| Formula | Space group | Case | Theory | Result |
|---|---|---|---|---|
| orthorhombic SrTiO3 (strontium titanium oxide) | Amm2 | (010) in-plane biaxial strain of +1% | DFT-PBE | first-shell Sr bond distance (max.) 2.978 Å; out-of-plane strain ε_⊥ for the (010) orientation -0.499 % |
| orthorhombic Sr2HfTiO6 | Amm2 | under uniaxial strain of +1.2% in the [100] direction | DFT-r2SCAN | first-shell Sr bond distance (max.) 3.008 Å; avg. transverse strain ε_T -0.314 % |